Simulation summary

formula  space group  system  method  remark  formation enthalpy [eV]
Al3PAs2  I-4m2  neutral Al interstitial, 30-atom cell, from the pure elements  SevenNet-0 (machine-learned potential)  -  1.8
MgY  P-6m2  neutral magnesium-on-yttrium antisite (next to 12 Y), 24-atom cell, Mg-rich  PBEsol  -  0.0
CaF2-type platinum dialuminide  -  neutral aluminum vacancy, 24-atom cell, Pt-rich  PBEsol  -  1.3
Al3S4  Fd-3m  neutral aluminum vacancy (6-fold site), 56-atom cell, Al-rich  PET-MAD-S 1.6 (machine-learned potential)  -  -3.1
ordered Mg0.5Zn0.5O  C2/m  neutral zinc vacancy, 48-atom cell, from the pure elements  PBE+rVV10L  doubtful: it includes the strain energy of another functional's geometry  4.2
MoTaS4  P-6m2  neutral Ta-on-Mo antisite, 24-atom cell, from the pure elements  PET-OMat-S (machine-learned potential)  doubtful: it includes the strain energy of another functional's geometry  -0.6
Co2PtNi  Pmmm  neutral carbon in an interstitial position, 32-atom cell, from the pure elements  PET-OMat-S (machine-learned potential)  -  1.3
Ru2GaAl  P4/mmm  neutral Ru-on-Al antisite, 32-atom cell, from the pure elements  PBEsol  -  2.4